{"formula": "Zr3SiO8", "sg": "I-42m", "xc": "GGA-PBEsol", "hole effective mass (harmonic mean over directions) [m₀]": 2.024, "isotropic shear modulus μ (Hill approximation) [GPa]": 39.66, "Young's modulus (Voigt–Reuss–Hill average) [GPa]": 112.4, "elastic constant C11 [GPa]": 365.9, "elastic constant C12 [GPa]": 220.7}
{"formula": "TiRhCoGe", "sg": "R3m", "case": "-0.8% (0001) biaxial strain", "xc": "GGA-PBEsol", "remark": "doubtful: the gap is so narrow that the bands may be inverted", "hole effective mass (harmonic mean over directions) [m₀]": 0.441}
{"formula": "calcite-type NiCO3", "case": "-1% [1-100] uniaxial strain", "xc": "r²SCAN", "remark": "not the ground state; doubtful", "hole effective mass (harmonic mean over directions) [m₀]": 1.681}
{"formula": "InAl7As7P", "sg": "Cm", "case": "at p = 4 GPa", "xc": "GGA-PBEsol", "hole effective mass (harmonic mean over directions) [m₀]": 0.276}